{"compound": "gaseous ZrI4⁻", "system": "doublet, anion of: zirconium tetraiodide", "method": "ωB97X-D3(BJ)", "distance from the zirconium centre to a ligand iodine atom [Å]": 2.734, "smallest ∠(I–Zr–I) [deg]": 105, "largest I–Zr–I bond angle [deg]": 117}